DFT results

TaMoSe2S2 in Cm, sheet, 1 layer | PBE+D3(BJ) | mean nearest-neighbour distance 2.469 Å | vertical distance between the top and bottom atoms 3.242 Å | lattice constant a 3.308 Å | unit-cell parameter b 5.740 Å
SnSi3C4 in R3m, (11-20) surface, 6.4 Å film | PBE | mean nearest-neighbour distance 1.860 Å | distance between the top and bottom atomic planes of the slab 5.596 Å | smallest interatomic separation 1.783 Å
Pd2PtSeS5, sheet | PBEsol | mean nearest-neighbour distance 2.381 Å | vertical distance between the top and bottom atoms 2.579 Å | lattice constant a 6.130 Å | unit-cell parameter b 10.62 Å | Pt–neighbour distance averaged over the 6 closest atoms 2.392 Å | Pd–neighbour distance averaged over the 6 closest atoms 2.389 Å
rock-salt BaS in Fm-3m, (110) surface, 11.4 Å film | PBEsol | mean nearest-neighbour distance 3.074 Å | distance between the top and bottom atomic planes of the slab 8.757 Å | smallest interatomic separation 3.041 Å
HfPdPtSi2Zr in Pmc2_1, (010) surface, 22.6 Å film | PBEsol | mean nearest-neighbour distance 2.548 Å | distance between the top and bottom atomic planes of the slab 21.24 Å | smallest interatomic separation 2.413 Å
ZrTiO4 in I-4m2, (100) surface, 7.8 Å film | PBE | mean nearest-neighbour distance 1.917 Å | distance between the top and bottom atomic planes of the slab 6.622 Å | smallest interatomic separation 1.781 Å
ordered In0.5Ga0.5P in P3m1, (11-20) surface, 6.0 Å film | r2SCAN | mean nearest-neighbour distance 2.382 Å | distance between the top and bottom atomic planes of the slab 4.539 Å | smallest interatomic separation 2.299 Å
rutile-type F2Pd, (100) surface, 9.6 Å film | PBEsol | mean nearest-neighbour distance 2.084 Å | distance between the top and bottom atomic planes of the slab 9.152 Å | smallest interatomic separation 2.071 Å
Ca2NI in R-3m, (11-20) surface, 7.5 Å film | PBEsol | mean nearest-neighbour distance 2.501 Å | distance between the top and bottom atomic planes of the slab 6.762 Å | smallest interatomic separation 2.218 Å
AgAu, (11-20) thin film, about 9 Å thick ({110} on the underlying cubic axes), with Zn for the outermost Ag | PBEsol | mean nearest-neighbour distance 2.715 Å | vertical distance between the top and bottom atoms 6.901 Å | separation between a replacement atom and the closest atom in the rest of the thin film 2.669 Å
rutile HfO2, (110) surface, 6.9 Å film | r2SCAN | mean nearest-neighbour distance 1.987 Å | distance between the top and bottom atomic planes of the slab 6.325 Å | smallest interatomic separation 1.909 Å
CoNiPd in P3m1, (11-20) surface, 5.2 Å film | PBEsol | mean nearest-neighbour distance 2.386 Å | distance between the top and bottom atomic planes of the slab 4.120 Å | smallest interatomic separation 2.312 Å
orthorhombic NiGe in Pnma, (001) surface, 11.5 Å film | PBEsol | mean nearest-neighbour distance 2.330 Å | distance between the top and bottom atomic planes of the slab 10.27 Å | smallest interatomic separation 2.315 Å
IrSn4 in Ccce, (110) surface, 8.5 Å film | PBE | mean nearest-neighbour distance 2.692 Å | distance between the top and bottom atomic planes of the slab 7.534 Å | smallest interatomic separation 2.664 Å
Pb6SeTe5 in P-3m1, (10-10) surface, 3.9 Å film | r2SCAN | mean nearest-neighbour distance 2.951 Å | distance between the top and bottom atomic planes of the slab 4.000 Å | smallest interatomic separation 2.870 Å
Ge3PtSr in I4mm, (100) surface, 4.5 Å film | PBEsol | mean nearest-neighbour distance 2.647 Å | distance between the top and bottom atomic planes of the slab 3.036 Å | smallest interatomic separation 2.481 Å